Relaxed structures from a DFT study of these cases:
- an N vacancy with added H near the interface of pseudomorphic Al0.25Ga0.75N on GaN(0001)
- an N vacancy near the interface of pseudomorphic Al0.25Ga0.75N on GaN(0001)

They can include metastable forms and reference structures, such as a clean host or a free molecule. Learned potentials proposed many of the starting structures, and made any amorphous part.

A periodic cell (Al20Ga140HN159, charge +1, net moment 1 μB), relaxed in r2SCAN:
320
Lattice="12.7344 0 0 0 11.0283 0 0 0 25.7721" pbc="T T T"
N 6.399 1.819 0.638
N 0.015 1.827 0.711
N 3.198 1.83 0.657
N 9.575 1.829 0.691
N 1.598 4.584 0.707
N 4.786 4.583 0.702
N 7.969 4.582 0.706
N 11.153 4.578 0.71
N 0.009 7.339 0.663
N 3.193 7.344 0.708
N 6.378 7.341 0.663
N 9.564 7.336 0.714
N 1.606 10.098 0.707
N 4.787 10.097 0.706
N 7.977 10.076 0.746
N 11.154 10.094 0.715
Ga 1.614 0.909 1.343
Ga 4.785 0.911 1.321
Ga 7.978 0.905 1.335
Ga 3.191 3.661 1.338
Ga 6.379 3.663 1.333
Ga 1.597 6.425 1.34
Ga 4.788 6.425 1.34
Ga 7.962 6.425 1.344
Ga 11.164 6.421 1.346
Ga 0.019 9.168 1.343
Ga 11.169 0.898 1.364
Ga 0.013 3.664 1.356
Ga 9.56 3.672 1.356
Ga 3.193 9.179 1.351
Ga 6.364 9.163 1.357
Ga 9.583 9.162 1.379
N 1.605 0.909 3.292
N 4.789 0.913 3.274
N 7.969 0.909 3.281
N 11.153 0.907 3.303
N 0.009 3.665 3.301
N 3.192 3.664 3.287
N 6.376 3.659 3.281
N 9.559 3.664 3.298
N 1.599 6.424 3.291
N 4.787 6.423 3.289
N 7.965 6.422 3.293
N 11.154 6.422 3.295
N 0.011 9.177 3.293
N 3.194 9.181 3.297
N 6.374 9.176 3.299
N 9.564 9.176 3.314
Ga 0.014 1.828 3.941
Ga 3.197 1.829 3.932
Ga 6.377 1.826 3.933
Ga 9.559 1.827 3.94
Ga 1.602 4.586 3.935
Ga 4.784 4.583 3.928
Ga 7.964 4.583 3.934
Ga 11.153 4.585 3.941
Ga 0.011 7.341 3.941
Ga 3.193 7.341 3.934
Ga 6.375 7.339 3.942
Ga 9.56 7.334 3.943
Ga 1.602 10.099 3.936
Ga 4.784 10.103 3.933
Ga 7.967 10.099 3.936
Ga 11.158 10.096 3.947
N 0.008 1.829 5.889
N 3.192 1.829 5.882
N 6.375 1.829 5.881
N 9.557 1.828 5.887
N 1.599 4.587 5.885
N 4.783 4.585 5.88
N 7.964 4.585 5.884
N 11.149 4.586 5.889
N 0.007 7.343 5.889
N 3.191 7.343 5.885
N 6.374 7.343 5.889
N 9.557 7.341 5.89
N 1.599 10.101 5.886
N 4.782 10.103 5.883
N 7.966 10.102 5.885
N 11.151 10.1 5.893
Ga 1.6 0.91 6.527
Ga 4.782 0.911 6.526
Ga 7.965 0.91 6.528
Ga 11.15 0.911 6.529
Ga 0.007 3.668 6.529
Ga 3.191 3.667 6.524
Ga 6.372 3.667 6.526
Ga 9.556 3.667 6.527
Ga 1.599 6.424 6.527
Ga 4.781 6.423 6.526
Ga 7.964 6.423 6.529
Ga 11.149 6.424 6.53
Ga 0.008 9.181 6.53
Ga 3.191 9.182 6.526
Ga 6.373 9.183 6.526
Ga 9.556 9.181 6.529
N 1.596 0.913 8.478
N 4.779 0.913 8.477
N 7.962 0.912 8.478
N 11.146 0.913 8.479
N 0.003 3.67 8.481
N 3.187 3.67 8.476
N 6.37 3.669 8.479
N 9.553 3.669 8.478
N 1.595 6.427 8.478
N 4.778 6.426 8.477
N 7.962 6.426 8.479
N 11.146 6.426 8.48
N 0.004 9.184 8.48
N 3.188 9.184 8.479
N 6.37 9.184 8.477
N 9.553 9.184 8.482
Ga 0.003 1.83 9.117
Ga 3.187 1.832 9.114
Ga 6.37 1.83 9.118
Ga 9.554 1.832 9.116
Ga 1.597 4.589 9.116
Ga 4.777 4.589 9.116
Ga 7.963 4.589 9.118
Ga 11.144 4.589 9.118
Ga 0.004 7.345 9.116
Ga 3.187 7.344 9.116
Ga 6.37 7.346 9.114
Ga 9.554 7.344 9.119
Ga 1.595 10.104 9.117
Ga 4.78 10.104 9.117
Ga 7.961 10.103 9.118
Ga 11.147 10.103 9.118
N 0 1.831 11.072
N 3.184 1.834 11.066
N 6.367 1.831 11.072
N 9.551 1.833 11.068
N 1.594 4.592 11.071
N 4.774 4.592 11.071
N 7.962 4.592 11.073
N 11.14 4.592 11.072
N 0 7.348 11.068
N 3.184 7.345 11.071
N 6.368 7.348 11.066
N 9.551 7.346 11.073
N 1.589 10.106 11.072
N 4.778 10.106 11.071
N 7.957 10.107 11.073
N 11.145 10.106 11.073
Ga 1.593 0.916 11.709
Ga 4.773 0.916 11.709
Ga 7.96 0.916 11.71
Ga 11.14 0.915 11.71
Ga -0.001 3.672 11.698
Ga 3.183 3.671 11.707
Ga 6.367 3.672 11.698
Ga 9.551 3.67 11.71
Ga 1.59 6.43 11.709
Ga 4.777 6.431 11.708
Ga 7.957 6.43 11.71
Ga 11.144 6.43 11.71
Ga 0 9.184 11.71
Ga 3.183 9.186 11.697
Ga 6.367 9.184 11.709
Ga 9.551 9.186 11.7
N 6.364 3.675 13.647
N 12.73 3.674 13.646
N 3.18 9.188 13.645
N 9.548 9.188 13.649
N 1.618 0.934 13.669
N 4.741 0.934 13.67
N 7.987 0.935 13.672
N 11.107 0.934 13.672
N 3.179 3.639 13.668
N 9.548 3.637 13.671
N 1.557 6.449 13.669
N 7.926 6.45 13.671
N 11.17 6.449 13.671
N 4.804 6.451 13.668
N 6.365 9.153 13.67
N 12.73 9.152 13.671
Al 3.178 1.837 14.267
Ga 6.363 1.837 14.282
Al 9.547 1.836 14.272
Ga 12.73 1.836 14.283
Ga 1.587 4.593 14.281
Ga 4.771 4.595 14.279
Ga 7.957 4.594 14.281
Ga 11.139 4.593 14.284
Ga 3.18 7.35 14.281
Al 6.365 7.351 14.27
Ga 9.548 7.351 14.285
Al 12.731 7.35 14.271
Ga 1.588 10.107 14.281
Ga 4.772 10.105 14.28
Ga 7.956 10.107 14.284
Ga 11.139 10.107 14.285
N 3.173 1.839 16.162
N 9.544 1.837 16.171
N 6.36 1.875 16.244
N 12.725 1.873 16.243
N 1.553 4.577 16.24
N 4.798 4.581 16.237
N 7.925 4.579 16.241
N 11.166 4.577 16.244
N 3.177 7.388 16.24
N 6.363 7.354 16.168
N 9.546 7.389 16.246
N 12.729 7.351 16.168
N 1.617 10.091 16.241
N 4.74 10.088 16.24
N 7.985 10.092 16.247
N 11.106 10.091 16.247
Ga 1.589 0.921 16.837
Ga 4.755 0.919 16.828
Ga 7.958 0.923 16.839
Ga 11.13 0.922 16.844
Ga 3.176 3.671 16.835
Al 6.36 3.684 16.826
Ga 9.545 3.669 16.842
Al 12.727 3.676 16.837
Ga 1.58 6.436 16.839
Ga 4.775 6.44 16.839
Ga 7.948 6.438 16.841
Ga 11.144 6.436 16.842
Al 3.177 9.189 16.835
Ga 6.362 9.183 16.841
Al 9.546 9.191 16.841
Ga 12.729 9.182 16.841
N 6.357 3.693 18.719
N 12.725 3.676 18.733
N 3.176 9.191 18.73
N 9.542 9.194 18.742
N 1.611 0.937 18.798
N 4.72 0.934 18.788
N 7.976 0.944 18.812
N 11.095 0.938 18.811
N 3.174 3.641 18.795
N 9.542 3.635 18.809
N 1.552 6.453 18.8
N 4.803 6.461 18.8
N 7.92 6.455 18.804
N 11.169 6.451 18.805
N 6.364 9.157 18.808
N 12.727 9.151 18.803
Ga 6.332 1.861 19.349
Al 3.166 1.842 19.39
Al 9.54 1.838 19.401
Ga 12.725 1.846 19.399
Ga 1.577 4.594 19.399
Ga 4.766 4.602 19.391
Ga 7.947 4.596 19.396
Ga 11.141 4.591 19.403
Ga 3.175 7.361 19.399
Al 6.362 7.355 19.404
Ga 9.546 7.357 19.402
Al 12.729 7.351 19.401
Ga 1.591 10.106 19.399
Ga 4.761 10.105 19.395
Ga 7.958 10.109 19.398
Ga 11.135 10.104 19.404
N 3.159 1.844 21.282
N 9.523 1.827 21.322
N 6.296 1.915 21.31
N 12.73 7.348 21.294
N 6.369 7.362 21.3
N 12.719 1.874 21.361
N 1.548 4.576 21.36
N 4.79 4.594 21.353
N 7.922 4.577 21.362
N 11.163 4.567 21.369
N 3.176 7.394 21.36
N 9.546 7.392 21.364
N 1.622 10.089 21.362
N 4.742 10.09 21.361
N 7.989 10.118 21.398
N 11.11 10.086 21.368
Ga 4.731 0.922 21.94
Ga 7.875 0.97 21.855
Al 6.346 3.707 21.943
Ga 1.585 0.92 21.958
Ga 11.136 0.911 21.963
Ga 3.172 3.674 21.957
Ga 9.54 3.668 21.969
Al 12.729 3.672 21.965
Ga 1.583 6.435 21.963
Ga 4.773 6.449 21.96
Ga 7.952 6.439 21.966
Ga 11.147 6.432 21.961
Ga 0.004 9.175 21.965
Al 3.18 9.19 21.964
Ga 6.364 9.19 21.97
Al 9.559 9.187 21.969
N 6.351 3.716 23.837
N 1.637 0.927 23.917
N 4.709 0.929 23.899
N 11.158 0.914 23.922
N 3.184 3.635 23.917
N 9.543 3.588 23.933
N 0.006 3.662 23.861
N 1.567 6.447 23.922
N 7.936 6.439 23.927
N 11.193 6.423 23.921
N 4.816 6.469 23.919
N 0.02 9.133 23.924
N 9.602 9.135 23.862
N 3.202 9.188 23.859
N 6.407 9.17 23.936
H 8.519 0.551 24.278
Ga 0.041 1.835 24.534
Al 3.17 1.841 24.535
Ga 6.284 1.893 24.455
Ga 1.591 4.591 24.529
Ga 4.759 4.615 24.528
Ga 7.955 4.58 24.534
Ga 11.163 4.577 24.535
Al 0.013 7.337 24.539
Al 6.378 7.34 24.541
Ga 9.578 7.305 24.538
Ga 3.186 7.358 24.53
Ga 1.611 10.097 24.529
Ga 4.782 10.105 24.533
Ga 11.173 10.081 24.54
Al 9.713 1.848 24.614
Ga 8.045 9.949 24.612

A periodic cell (Al20Ga140HN159, charge +2), relaxed in r2SCAN:
320
Lattice="12.7344 0 0 0 11.0283 0 0 0 25.7721" pbc="T T T"
N 3.185 1.838 0.66
N 6.378 1.837 0.698
N 9.555 1.826 0.688
N 12.733 1.836 0.709
N 1.581 4.59 0.702
N 4.775 4.592 0.703
N 7.95 4.608 0.737
N 11.125 4.586 0.692
N 12.727 7.345 0.657
N 3.179 7.351 0.704
N 6.365 7.358 0.661
N 9.544 7.361 0.708
N 1.591 10.106 0.705
N 4.769 10.109 0.704
N 7.959 10.124 0.689
N 11.143 10.105 0.709
Ga 1.603 0.915 1.348
Ga 4.761 0.915 1.347
Ga 3.179 3.668 1.347
Ga 1.584 6.434 1.344
Ga 4.775 6.439 1.345
Ga 0.005 9.178 1.349
Ga 6.357 9.189 1.343
Ga 7.954 0.914 1.368
Ga 11.162 0.901 1.375
Ga 0.006 3.665 1.366
Ga 6.352 3.678 1.37
Ga 9.537 3.675 1.362
Ga 7.945 6.462 1.371
Ga 11.14 6.452 1.355
Ga 3.179 9.186 1.356
Ga 9.552 9.198 1.358
N 1.592 0.92 3.292
N 4.774 0.922 3.288
N 7.959 0.921 3.298
N 11.141 0.918 3.304
N 3.18 3.675 3.29
N 6.364 3.674 3.302
N 9.548 3.674 3.292
N 12.728 3.676 3.298
N 1.587 6.433 3.289
N 4.776 6.434 3.29
N 7.954 6.438 3.303
N 11.139 6.432 3.29
N 3.182 9.19 3.297
N 6.368 9.192 3.286
N 9.547 9.193 3.296
N 12.732 9.186 3.292
Ga 0.004 1.837 3.949
Ga 3.182 1.839 3.945
Ga 1.591 4.597 3.942
Ga 4.769 4.598 3.944
Ga 7.954 4.598 3.948
Ga 11.14 4.596 3.949
Ga 0 7.351 3.946
Ga 3.181 7.351 3.94
Ga 6.36 7.356 3.949
Ga 9.549 7.355 3.948
Ga 1.59 10.108 3.942
Ga 4.774 10.11 3.94
Ga 7.955 10.108 3.949
Ga 11.143 10.104 3.949
Ga 6.362 1.837 3.95
Ga 9.55 1.837 3.954
N -0.001 1.839 5.891
N 3.183 1.838 5.888
N 6.366 1.838 5.891
N 9.549 1.839 5.893
N 1.589 4.595 5.887
N 4.773 4.596 5.888
N 7.957 4.595 5.889
N 11.14 4.595 5.889
N 3.181 7.352 5.886
N 6.364 7.354 5.891
N 9.55 7.353 5.89
N 12.732 7.351 5.889
N 1.59 10.109 5.888
N 4.774 10.11 5.886
N 7.957 10.11 5.891
N 11.141 10.109 5.891
Ga 1.591 0.918 6.535
Ga 4.773 0.918 6.535
Ga 7.957 0.919 6.538
Ga 11.142 0.919 6.537
Ga 3.181 3.676 6.534
Ga 6.364 3.677 6.536
Ga 9.548 3.677 6.538
Ga 12.733 3.677 6.536
Ga 1.591 6.433 6.533
Ga 4.772 6.434 6.534
Ga 7.957 6.435 6.535
Ga 11.141 6.434 6.537
Ga -0.001 9.19 6.535
Ga 3.182 9.19 6.532
Ga 6.364 9.192 6.536
Ga 9.549 9.191 6.538
N 1.59 0.919 8.482
N 4.774 0.919 8.482
N 7.957 0.919 8.484
N 11.141 0.919 8.483
N 3.182 3.677 8.481
N 6.365 3.676 8.485
N 9.549 3.677 8.484
N 12.732 3.677 8.485
N 1.59 6.433 8.481
N 4.774 6.433 8.482
N 7.957 6.433 8.482
N 11.14 6.433 8.483
N 3.182 9.191 8.482
N 6.365 9.191 8.483
N 9.549 9.191 8.487
N 12.733 9.19 8.482
Ga -0.001 1.837 9.124
Ga 3.182 1.839 9.121
Ga 6.365 1.837 9.124
Ga 9.55 1.838 9.123
Ga 1.592 4.596 9.123
Ga 4.772 4.596 9.123
Ga 7.958 4.596 9.124
Ga 11.14 4.596 9.125
Ga -0.001 7.352 9.121
Ga 3.182 7.351 9.122
Ga 6.365 7.353 9.121
Ga 9.549 7.351 9.124
Ga 1.59 10.11 9.122
Ga 4.774 10.11 9.123
Ga 7.956 10.11 9.125
Ga 11.143 10.11 9.124
N -0.001 1.836 11.077
N 3.183 1.838 11.071
N 6.366 1.836 11.078
N 9.55 1.839 11.073
N 1.593 4.597 11.076
N 4.772 4.597 11.076
N 7.96 4.597 11.078
N 11.139 4.597 11.078
N 9.55 7.35 11.078
N -0.001 7.352 11.071
N 3.183 7.35 11.075
N 6.366 7.353 11.072
N 1.589 10.111 11.075
N 4.777 10.111 11.076
N 7.955 10.111 11.078
N 11.144 10.111 11.077
Ga 1.593 0.92 11.712
Ga 4.772 0.92 11.713
Ga 7.959 0.921 11.714
Ga 11.14 0.92 11.714
Ga -0.001 3.676 11.702
Ga 3.183 3.675 11.712
Ga 6.366 3.677 11.703
Ga 9.55 3.675 11.715
Ga 1.589 6.435 11.712
Ga 4.775 6.435 11.712
Ga 7.956 6.434 11.714
Ga 11.143 6.434 11.713
Ga -0.001 9.189 11.712
Ga 3.182 9.191 11.701
Ga 6.366 9.189 11.713
Ga 9.55 9.191 11.702
N 3.183 9.191 13.65
N 1.622 0.938 13.674
N 4.744 0.937 13.675
N 7.989 0.938 13.677
N 11.11 0.937 13.676
N 3.183 3.641 13.674
N 9.55 3.641 13.678
N 6.367 3.677 13.653
N 12.733 3.677 13.652
N 1.56 6.451 13.673
N 4.805 6.452 13.674
N 7.927 6.451 13.676
N 11.173 6.451 13.676
N -0.001 9.155 13.674
N 6.366 9.155 13.675
N 9.55 9.191 13.652
Ga 0 1.838 14.282
Al 3.183 1.839 14.271
Ga 6.365 1.839 14.283
Al 9.55 1.838 14.273
Ga 1.592 4.596 14.282
Ga 4.774 4.596 14.282
Ga 7.958 4.595 14.285
Ga 11.142 4.596 14.284
Al 0 7.353 14.27
Ga 3.183 7.353 14.282
Al 6.365 7.353 14.271
Ga 9.55 7.353 14.282
Ga 1.591 10.11 14.282
Ga 4.774 10.11 14.282
Ga 7.958 10.109 14.283
Ga 11.142 10.109 14.282
N 3.184 1.839 16.171
N 9.55 1.838 16.176
N 0 1.873 16.245
N 6.366 1.874 16.248
N 1.562 4.578 16.244
N 4.806 4.578 16.245
N 0.001 7.353 16.169
N 3.183 7.388 16.244
N 6.366 7.353 16.17
N 9.55 7.389 16.245
N 1.623 10.092 16.244
N 4.743 10.092 16.246
N 7.989 10.092 16.248
N 11.111 10.091 16.246
N 7.928 4.577 16.252
N 11.173 4.578 16.251
Ga 1.598 0.922 16.836
Ga 4.767 0.922 16.836
Ga 7.962 0.922 16.833
Ga 11.139 0.921 16.835
Al 0.003 3.676 16.831
Ga 3.183 3.67 16.836
Al 6.364 3.677 16.833
Ga 9.551 3.67 16.838
Ga 1.587 6.437 16.836
Ga 4.779 6.437 16.837
Ga 7.952 6.44 16.834
Ga 11.149 6.441 16.832
Ga 0.001 9.184 16.835
Al 3.182 9.19 16.834
Ga 6.364 9.183 16.835
Al 9.551 9.191 16.833
N 0.005 3.675 18.732
N 6.364 3.675 18.737
N 3.183 9.19 18.733
N 9.55 9.192 18.736
N 1.625 0.938 18.803
N 4.742 0.939 18.807
N 7.988 0.936 18.809
N 11.111 0.936 18.806
N 3.184 3.638 18.803
N 9.552 3.636 18.82
N 1.559 6.452 18.802
N 4.807 6.453 18.803
N 7.925 6.457 18.802
N 11.176 6.458 18.802
N 0.001 9.153 18.802
N 6.364 9.152 18.805
Ga 0.004 1.843 19.39
Al 3.182 1.839 19.394
Ga 6.362 1.844 19.383
Al 9.551 1.826 19.379
Ga 1.591 4.595 19.393
Ga 4.775 4.596 19.393
Ga 7.944 4.601 19.377
Ga 11.162 4.601 19.367
Al 0.005 7.356 19.392
Ga 3.183 7.359 19.395
Al 6.363 7.353 19.395
Ga 9.55 7.36 19.39
Ga 1.598 10.107 19.393
Ga 4.765 10.105 19.393
Ga 7.96 10.1 19.379
Ga 11.141 10.103 19.392
N 3.184 1.839 21.292
N 9.546 1.824 21.305
N 0.002 7.354 21.291
N 6.366 7.353 21.294
N 6.368 1.876 21.379
N 12.733 1.876 21.363
N 1.56 4.575 21.363
N 4.809 4.577 21.364
N 7.928 4.58 21.358
N 11.194 4.59 21.355
N 3.183 7.39 21.362
N 9.548 7.395 21.365
N 1.625 10.092 21.361
N 4.739 10.091 21.361
N 7.987 10.087 21.37
N 11.11 10.089 21.362
Ga 9.58 3.692 21.816
Ga 7.948 0.903 21.901
Ga 11.152 0.91 21.949
Al 0.01 3.673 21.947
Ga 11.151 6.455 21.939
Ga 1.601 0.919 21.954
Ga 4.756 0.915 21.953
Ga 3.183 3.668 21.953
Al 6.36 3.687 21.951
Ga 1.588 6.437 21.956
Ga 4.776 6.439 21.958
Ga 7.95 6.446 21.951
Ga 0.007 9.184 21.954
Al 3.18 9.188 21.96
Ga 6.351 9.179 21.954
Al 9.556 9.193 21.958
H 8.492 3.055 23.522
N 1.632 0.937 23.918
N 4.741 0.937 23.916
N 11.133 0.914 23.917
N 9.366 3.502 23.859
N 3.18 3.631 23.917
N 6.382 3.668 23.862
N 12.716 3.667 23.853
N 1.551 6.448 23.919
N 4.814 6.452 23.921
N 7.917 6.48 23.919
N 11.16 6.467 23.912
N 0.003 9.148 23.916
N 3.182 9.187 23.856
N 6.365 9.171 23.916
N 9.543 9.216 23.858
Ga 0.03 1.832 24.54
Al 3.179 1.839 24.541
Ga 6.324 1.84 24.542
Ga 1.606 4.598 24.53
Ga 4.756 4.598 24.532
Al 0.014 7.367 24.537
Ga 3.18 7.356 24.529
Al 6.352 7.374 24.541
Ga 9.535 7.379 24.541
Ga 1.6 10.104 24.531
Ga 4.758 10.104 24.533
Ga 7.949 10.121 24.519
Ga 11.156 10.083 24.539
Al 9.688 1.788 24.633
Ga 7.864 4.698 24.609
Ga 11.288 4.691 24.575

A periodic cell (Al20Ga140HN159, charge +1, net moment 1 μB), relaxed in r2SCAN:
320
Lattice="12.7344 0 0 0 11.0283 0 0 0 25.7721" pbc="T T T"
N 9.516 1.818 0.595
N 3.168 1.828 0.665
N 6.339 1.836 0.748
N 12.717 1.835 0.702
N 1.581 4.586 0.706
N 4.767 4.581 0.71
N 7.945 4.585 0.707
N 11.134 4.585 0.701
N 3.174 7.344 0.708
N 6.354 7.338 0.667
N 9.54 7.346 0.708
N 12.724 7.345 0.662
N 1.58 10.101 0.707
N 4.76 10.097 0.715
N 11.127 10.1 0.706
N 7.945 10.078 0.752
Ga 1.579 0.912 1.343
Ga 7.945 0.907 1.34
Ga 11.124 0.91 1.327
Ga 3.17 3.661 1.344
Ga 9.537 3.664 1.328
Ga 12.726 3.671 1.35
Ga 1.576 6.428 1.34
Ga 4.764 6.424 1.345
Ga 7.944 6.429 1.344
Ga 11.14 6.428 1.341
Ga 12.725 9.176 1.34
Ga 4.735 0.901 1.368
Ga 6.355 3.684 1.371
Ga 3.164 9.177 1.355
Ga 6.333 9.159 1.37
Ga 9.555 9.171 1.371
N 1.58 0.912 3.291
N 4.759 0.909 3.306
N 7.952 0.912 3.284
N 11.124 0.915 3.276
N 3.174 3.666 3.293
N 6.358 3.67 3.308
N 9.541 3.66 3.276
N 12.725 3.669 3.295
N 1.579 6.427 3.291
N 4.767 6.425 3.294
N 7.949 6.426 3.293
N 11.134 6.426 3.289
N 3.171 9.182 3.3
N 6.353 9.177 3.308
N 9.543 9.181 3.308
N 12.723 9.182 3.29
Ga 3.168 1.832 3.945
Ga 6.357 1.829 3.938
Ga 9.54 1.83 3.939
Ga 12.721 1.831 3.93
Ga 1.582 4.589 3.935
Ga 4.762 4.588 3.942
Ga 7.954 4.587 3.937
Ga 11.133 4.586 3.93
Ga 3.172 7.343 3.938
Ga 6.357 7.338 3.947
Ga 9.543 7.34 3.941
Ga 12.725 7.345 3.938
Ga 1.579 10.102 3.937
Ga 4.76 10.098 3.949
Ga 7.949 10.101 3.938
Ga 11.136 10.105 3.936
N 3.175 1.832 5.891
N 6.361 1.831 5.886
N 9.543 1.832 5.885
N 12.725 1.831 5.881
N 1.584 4.589 5.885
N 4.768 4.589 5.89
N 7.955 4.588 5.885
N 11.134 4.588 5.88
N 3.176 7.346 5.887
N 6.361 7.344 5.893
N 9.544 7.345 5.888
N 12.727 7.346 5.886
N 1.584 10.103 5.886
N 4.767 10.102 5.894
N 7.951 10.104 5.886
N 11.136 10.106 5.884
Ga 1.582 0.913 6.528
Ga 4.768 0.913 6.53
Ga 7.952 0.913 6.53
Ga 11.136 0.914 6.528
Ga 3.175 3.671 6.53
Ga 6.361 3.67 6.528
Ga 9.545 3.67 6.528
Ga 12.727 3.67 6.525
Ga 1.585 6.427 6.527
Ga 4.767 6.427 6.531
Ga 7.954 6.426 6.53
Ga 11.136 6.426 6.527
Ga 3.174 9.183 6.531
Ga 6.361 9.184 6.53
Ga 9.545 9.185 6.527
Ga 12.727 9.185 6.527
N 1.587 0.915 8.478
N 4.772 0.915 8.48
N 7.955 0.915 8.479
N 11.138 0.915 8.477
N 3.179 3.673 8.479
N 6.364 3.672 8.48
N 9.547 3.672 8.478
N 12.73 3.672 8.478
N 1.588 6.429 8.478
N 4.771 6.429 8.481
N 7.955 6.428 8.48
N 11.139 6.428 8.477
N 3.179 9.186 8.483
N 6.364 9.186 8.48
N 9.547 9.187 8.479
N 12.73 9.187 8.477
Ga 3.179 1.834 9.116
Ga 6.364 1.833 9.119
Ga 9.547 1.834 9.117
Ga 12.731 1.833 9.118
Ga 1.589 4.592 9.117
Ga 4.771 4.592 9.119
Ga 7.957 4.592 9.119
Ga 11.138 4.592 9.117
Ga 3.179 7.347 9.12
Ga 6.364 7.348 9.117
Ga 9.548 7.347 9.117
Ga 12.731 7.348 9.115
Ga 1.586 10.106 9.118
Ga 4.773 10.106 9.119
Ga 7.955 10.106 9.119
Ga 11.14 10.106 9.118
N 0 1.834 11.071
N 3.184 1.836 11.067
N 6.367 1.834 11.073
N 9.55 1.837 11.067
N 1.594 4.595 11.071
N 4.773 4.595 11.072
N 7.961 4.595 11.072
N 11.14 4.595 11.071
N 3.183 7.348 11.073
N 9.55 7.348 11.071
N 0 7.351 11.066
N 6.367 7.351 11.068
N 1.589 10.109 11.072
N 4.777 10.109 11.073
N 7.956 10.109 11.072
N 11.144 10.109 11.071
Ga 1.594 0.918 11.709
Ga 4.774 0.918 11.71
Ga 7.96 0.918 11.711
Ga 11.141 0.918 11.709
Ga 0 3.675 11.697
Ga 3.184 3.673 11.71
Ga 6.367 3.675 11.699
Ga 9.551 3.673 11.71
Ga 1.59 6.433 11.71
Ga 4.777 6.432 11.711
Ga 7.957 6.433 11.71
Ga 11.144 6.433 11.709
Ga 0 9.187 11.709
Ga 3.184 9.189 11.7
Ga 6.367 9.187 11.711
Ga 9.55 9.189 11.698
N 0.004 3.678 13.644
N 6.369 3.676 13.647
N 3.187 9.19 13.647
N 9.552 9.191 13.646
N 1.628 0.937 13.669
N 4.748 0.937 13.671
N 7.993 0.938 13.671
N 11.115 0.937 13.67
N 3.187 3.641 13.67
N 9.554 3.642 13.67
N 1.564 6.452 13.67
N 4.809 6.451 13.672
N 7.93 6.453 13.67
N 11.176 6.454 13.668
N 0.003 9.155 13.669
N 6.37 9.155 13.672
Ga 0.006 1.84 14.279
Al 3.188 1.839 14.271
Ga 6.37 1.839 14.283
Al 9.555 1.839 14.269
Ga 1.596 4.596 14.282
Ga 4.779 4.596 14.284
Ga 7.96 4.597 14.281
Ga 11.148 4.598 14.279
Al 0.004 7.353 14.27
Ga 3.187 7.353 14.284
Al 6.37 7.353 14.273
Ga 9.553 7.354 14.283
Ga 1.596 10.11 14.282
Ga 4.778 10.11 14.285
Ga 7.962 10.11 14.283
Ga 11.145 10.108 14.28
N 3.193 1.84 16.168
N 9.559 1.842 16.166
N 0.011 1.878 16.237
N 6.374 1.876 16.244
N 1.569 4.58 16.241
N 4.813 4.579 16.244
N 7.931 4.582 16.24
N 11.183 4.584 16.237
N 0.006 7.355 16.166
N 3.19 7.39 16.243
N 6.372 7.356 16.171
N 9.555 7.392 16.243
N 1.629 10.093 16.241
N 4.75 10.094 16.245
N 7.995 10.094 16.244
N 11.117 10.09 16.239
Ga 1.607 0.924 16.838
Ga 4.777 0.924 16.842
Ga 7.972 0.926 16.835
Ga 11.15 0.922 16.827
Al 0.008 3.68 16.832
Ga 3.191 3.672 16.842
Al 6.373 3.678 16.838
Ga 9.558 3.681 16.828
Ga 1.592 6.439 16.84
Ga 4.787 6.438 16.844
Ga 7.958 6.441 16.842
Ga 11.154 6.443 16.839
Ga 0.006 9.186 16.839
Al 3.189 9.191 16.838
Ga 6.373 9.186 16.844
Al 9.555 9.194 16.838
N 0.01 3.682 18.727
N 6.377 3.676 18.737
N 3.19 9.191 18.734
N 9.553 9.198 18.737
N 1.639 0.941 18.799
N 4.756 0.94 18.807
N 8.009 0.947 18.802
N 11.132 0.937 18.784
N 3.194 3.641 18.803
N 9.561 3.658 18.785
N 1.565 6.456 18.801
N 4.816 6.453 18.806
N 7.932 6.458 18.805
N 11.181 6.464 18.801
N 0.007 9.157 18.8
N 6.376 9.158 18.81
Al 3.195 1.841 19.399
Ga 6.381 1.845 19.397
Ga 0.017 1.851 19.39
Al 9.582 1.856 19.351
Ga 1.597 4.596 19.399
Ga 4.79 4.592 19.405
Ga 7.961 4.598 19.397
Ga 11.161 4.604 19.391
Al 0.008 7.358 19.399
Ga 3.189 7.359 19.401
Al 6.373 7.355 19.403
Ga 9.556 7.366 19.404
Ga 1.604 10.109 19.399
Ga 4.773 10.107 19.402
Ga 7.971 10.117 19.399
Ga 11.145 10.11 19.395
N 9.629 1.885 21.23
N 3.201 1.838 21.292
N 0.007 7.361 21.291
N 6.371 7.356 21.296
N 0.025 1.885 21.353
N 6.395 1.863 21.381
N 1.572 4.579 21.361
N 4.825 4.567 21.372
N 7.932 4.578 21.365
N 11.195 4.598 21.355
N 3.19 7.387 21.364
N 9.549 7.407 21.373
N 1.628 10.091 21.362
N 4.742 10.088 21.367
N 7.991 10.121 21.385
N 11.109 10.096 21.363
Ga 11.17 0.928 21.933
Ga 8.061 0.981 21.904
Ga 9.574 3.697 21.935
Ga 1.612 0.922 21.956
Ga 4.778 0.915 21.956
Al 0.012 3.684 21.956
Ga 3.191 3.667 21.963
Al 6.383 3.663 21.969
Ga 1.589 6.438 21.962
Ga 4.785 6.431 21.96
Ga 7.954 6.441 21.963
Ga 11.155 6.455 21.956
Ga 0.003 9.187 21.961
Al 3.181 9.185 21.965
Ga 6.363 9.187 21.959
Al 9.545 9.21 21.97
N 1.618 0.928 23.917
N 4.693 0.914 23.92
N 11.136 0.933 23.898
N 3.178 3.622 23.924
N 6.38 3.621 23.875
N 0 3.68 23.854
N 9.566 3.673 23.9
N 1.547 6.45 23.922
N 4.797 6.422 23.922
N 7.912 6.441 23.927
N 11.169 6.476 23.919
N 6.319 9.104 23.922
N 3.165 9.174 23.861
N 9.507 9.223 23.875
N 12.716 9.152 23.922
H 7.448 0.608 24.342
Ga 0.022 1.85 24.526
Al 3.148 1.83 24.541
Al 9.687 1.922 24.495
Ga 1.588 4.595 24.528
Ga 4.763 4.576 24.535
Ga 7.954 4.584 24.535
Ga 11.168 4.624 24.526
Ga 3.172 7.342 24.53
Al 6.341 7.309 24.543
Ga 9.539 7.347 24.532
Al 12.731 7.358 24.538
Ga 1.581 10.098 24.528
Ga 4.738 10.083 24.54
Ga 11.13 10.107 24.533
Ga 6.207 1.847 24.613
Ga 7.883 9.953 24.617
